* non-crystalline Ga-Zn oxide of metal composition Ga:Zn = 5:1, Ga atom (with a share of the trapped electrons; neighbours O at 1.86, 1.90 and 1.91 Å; nearest metal Ga at 2.61 Å; 3.68 Å from the defect) at interstitial H (charge -1; as a hydroxyl; nearest metals Ga at 2.4 Å, Ga at 2.6 Å, Zn at 2.7 Å, Ga at 3.0 Å and Ga at 3.2 Å): r2SCAN (remark: a learned potential made the glass; metals trap two of the electrons; includes a lasting rearrangement of the glass) gain of s electrons in the atom's sphere (relative to the same atom without the defect) 0.11
* amorphous In-Ga-Zn oxide (In:Ga:Zn = 1:2:1), Zn atom (with a share of the trapped electrons; neighbours O at 2.00, 2.06 and 2.16 Å; nearest metal Zn at 2.53 Å; 6.23 Å from the defect) at interstitial H (charge -1; as a hydroxyl; nearest metals Ga at 2.5 Å, In at 2.7 Å, In at 3.0 Å, Ga at 3.1 Å and Zn at 3.1 Å): r2SCAN (remark: a learned potential made the glass; it may ionize in a larger cell; metals trap two of the electrons, and in HSE06 such forms are almost never as stable as charge +1) gain of s electrons in the atom's sphere (relative to the same atom without the defect) 0.08
* a-InGaZnO (In:Ga:Zn = 3:2:1), Ga atom (with a share of the trapped electrons; neighbours O at 1.83, 1.89 and 1.91 Å; nearest metal Ga at 2.44 Å; 1.66 Å from the defect) at an O vacancy (charge 0; the missing O was bonded to 2 In and 2 Ga; nearest metals Ga at 1.7 Å, Ga at 1.8 Å, In at 2.0 Å, In at 2.4 Å and In at 3.5 Å): r2SCAN (remark: a learned potential made the glass; includes a lasting rearrangement of the glass) gain of s electrons in the atom's sphere (relative to the same atom without the defect) 0.08
* a-InGaZnO (In:Ga:Zn = 2:1:1), Ga atom (with a share of the trapped electrons; neighbours O at 1.85, 1.87 and 1.90 Å; nearest metal In at 2.80 Å; 1.52 Å from the defect) at an O vacancy with one H 2.1 Å away (charge -1; as H on metal; the missing O was bonded to 2 In and 1 Ga; the metals nearest to the vacant site are Ga at 1.5 Å, In at 1.7 Å, In at 2.3 Å, Ga at 3.8 Å and In at 3.9 Å): r2SCAN (remark: a learned potential made the glass; metals trap two of the electrons, and in HSE06 such forms are almost never as stable as charge +1) gain of s electrons in the atom's sphere (relative to the same atom without the defect) 0.05
* a-InGaZnO (In:Ga:Zn = 2:1:3), In atom (with a share of the trapped electrons; neighbours O at 2.21, 2.22, 2.23, 2.27 and 2.46 Å; nearest metal Ga at 3.02 Å; 5.73 Å from the defect) at an O vacancy holding one H (charge -1; as H on metal; the missing O was bonded to 2 In and 2 Zn; nearest metals Zn at 1.8 Å, Zn at 1.9 Å, In at 2.4 Å, In at 3.1 Å and Zn at 3.5 Å): r2SCAN (remark: a learned potential made the glass; the structure isn't a minimum in HSE06; it may ionize in a larger cell; metals trap two of the electrons, and in HSE06 such forms are almost never as stable as charge +1) gain of s electrons in the atom's sphere (relative to the same atom without the defect) 0.07
* amorphous In-Ga-Zn oxide (In:Ga:Zn = 1:4:1), In atom (with a share of the trapped electrons; neighbours O at 2.14, 2.17, 2.20, 2.27 and 2.49 Å; nearest metal Ga at 2.68 Å; 2.75 Å from the defect) at interstitial H (charge -1; as a hydroxyl; nearest metals Ga at 2.5 Å, In at 2.7 Å, In at 2.8 Å, In at 3.2 Å and Ga at 3.2 Å): r2SCAN (remark: a learned potential made the glass; metals trap two of the electrons, and in HSE06 such forms are almost never as stable as charge +1) gain of s electrons in the atom's sphere (relative to the same atom without the defect) 0.06
* amorphous In-Ga-Zn oxide (In:Ga:Zn = 5:1:3), In atom (with a share of the trapped electrons; neighbours O at 2.15, 2.18, 2.18 and 2.22 Å; nearest metal In at 2.90 Å; 1.77 Å from the defect) at an O vacancy holding one H (charge -1; as H on metal; the missing O was bonded to 4 In; nearest metals In at 1.7 Å, In at 1.8 Å, In at 2.2 Å, In at 2.4 Å and Zn at 3.2 Å): r2SCAN (remark: a learned potential made the glass; it may ionize in a larger cell; metals trap two of the electrons, and in HSE06 such forms are almost never as stable as charge +1) gain of s electrons in the atom's sphere (relative to the same atom without the defect) 0.08
* non-crystalline In-Ga oxide of metal composition In:Ga = 1:5, In atom (with a share of the trapped electrons; neighbours O at 2.09, 2.18, 2.23 and 2.42 Å; nearest metal Ga at 2.58 Å; 3.24 Å from the defect) at an O vacancy holding one H (charge -1; as H on metal; the missing O was bonded to 3 Ga; nearest metals Ga at 1.7 Å, Ga at 1.8 Å, Ga at 2.2 Å, In at 3.2 Å and Ga at 3.4 Å): r2SCAN (remark: a learned potential made the glass; metals trap two of the electrons, and in HSE06 such forms are almost never as stable as charge +1) gain of s electrons in the atom's sphere (relative to the same atom without the defect) 0.16
* a-InGaZnO (In:Ga:Zn = 1:3:2), In atom (with a share of the trapped electrons; neighbours O at 2.12, 2.15, 2.21 and 2.23 Å; nearest metal In at 2.74 Å; 3.24 Å from the defect) at interstitial H (charge -1; as a hydroxyl; nearest metals Ga at 2.3 Å, Zn at 2.5 Å, Zn at 3.0 Å, In at 3.2 Å and Zn at 3.4 Å): r2SCAN (remark: a learned potential made the glass; metals trap two of the electrons, and in HSE06 such forms are almost never as stable as charge +1) gain of s electrons in the atom's sphere (relative to the same atom without the defect) 0.12
* non-crystalline Ga-Zn oxide of metal composition Ga:Zn = 1:2, Ga atom (with a share of the trapped electrons; neighbours O at 1.90, 1.96 and 1.97 Å; nearest metal Zn at 2.38 Å; 2.71 Å from the defect) at an O vacancy holding one H (charge -1; as H on metal; the missing O was bonded to 1 Ga and 2 Zn; nearest metals Zn at 1.3 Å, Zn at 2.0 Å, Ga at 2.7 Å, Ga at 3.2 Å and Ga at 3.4 Å): r2SCAN (remark: a learned potential made the glass; metals trap two of the electrons, and in HSE06 such forms are almost never as stable as charge +1) gain of s electrons in the atom's sphere (relative to the same atom without the defect) 0.13
* non-crystalline Ga-Zn oxide of metal composition Ga:Zn = 1:5, Ga atom (with a share of the trapped electrons; neighbours O at 1.87, 1.87 and 1.89 Å; nearest metal Ga at 2.50 Å; 1.58 Å from the defect) at an O vacancy with one H 2.3 Å away (charge -1; as H on metal; the missing O was bonded to 2 Ga and 1 Zn; the metals nearest to the vacant site are Ga at 1.6 Å, Ga at 1.8 Å, Zn at 2.5 Å, Zn at 2.9 Å and Zn at 3.3 Å): r2SCAN (remark: a learned potential made the glass; metals trap two of the electrons, and in HSE06 such forms are almost never as stable as charge +1) gain of s electrons in the atom's sphere (relative to the same atom without the defect) 0.07
* a-InGaZnO (In:Ga:Zn = 1:1:4), Zn atom (with a share of the trapped electrons; neighbours O at 1.87, 2.00 and 2.49 Å; nearest metal Zn at 2.48 Å; 1.58 Å from the defect) at an O vacancy with one H 3.8 Å away (charge -1; as H on metal; the missing O was bonded to 1 In, 1 Ga and 2 Zn; the metals nearest to the vacant site are Zn at 1.6 Å, In at 1.6 Å, Zn at 2.1 Å, Zn at 2.4 Å and Ga at 2.9 Å): r2SCAN (remark: a learned potential made the glass; it may ionize in a larger cell; metals trap two of the electrons, and in HSE06 such forms are almost never as stable as charge +1) gain of s electrons in the atom's sphere (relative to the same atom without the defect) 0.08
* non-crystalline In-Zn oxide of metal composition In:Zn = 1:5, Zn atom (with a share of the trapped electrons; neighbours O at 1.96, 2.02 and 2.04 Å; nearest metal In at 2.55 Å; 2.52 Å from the defect) at an O vacancy holding one H (charge -1; as H on metal; the missing O was bonded to 4 Zn; nearest metals Zn at 1.9 Å, Zn at 1.9 Å, Zn at 2.0 Å, Zn at 2.5 Å and In at 3.0 Å): r2SCAN (remark: a learned potential made the glass; it may ionize in a larger cell; metals trap two of the electrons, and in HSE06 such forms are almost never as stable as charge +1) gain of s electrons in the atom's sphere (relative to the same atom without the defect) 0.08
* non-crystalline In-Ga oxide of metal composition In:Ga = 2:1, In atom (with a share of the trapped electrons; neighbours O at 2.08, 2.15, 2.27 and 2.33 Å; nearest metal In at 2.83 Å; 1.94 Å from the defect) at an O vacancy (charge 0; the missing O was bonded to 2 In and 1 Ga; nearest metals In at 1.7 Å, In at 1.9 Å, Ga at 2.0 Å, In at 3.6 Å and In at 3.8 Å): r2SCAN (remark: a learned potential made the glass) gain of s electrons in the atom's sphere (relative to the same atom without the defect) 0.11
* a-InGaZnO (In:Ga:Zn = 3:1:1), In atom (with a share of the trapped electrons; neighbours O at 2.12, 2.13, 2.27 and 2.38 Å; nearest metal Ga at 2.76 Å; 1.62 Å from the defect) at an O vacancy (charge 0; the missing O was bonded to 2 In and 1 Ga; nearest metals In at 1.6 Å, Ga at 1.7 Å, In at 2.2 Å, In at 3.1 Å and Zn at 3.5 Å): r2SCAN (remark: a learned potential made the glass) gain of s electrons in the atom's sphere (relative to the same atom without the defect) 0.08
* non-crystalline Ga-Zn oxide of metal composition Ga:Zn = 1:1, Ga atom (with a share of the trapped electrons; neighbours O at 1.87, 1.88 and 2.03 Å; H at 1.99 Å; nearest metal Zn at 2.40 Å; 1.72 Å from the defect) at an O vacancy holding one H (charge -1; as H on metal; the missing O was bonded to 2 Ga and 1 Zn; nearest metals Ga at 1.7 Å, Ga at 2.0 Å, Zn at 2.2 Å, Ga at 3.6 Å and Ga at 3.6 Å): r2SCAN (remark: a learned potential made the glass; metals trap two of the electrons) gain of s electrons in the atom's sphere (relative to the same atom without the defect) 0.07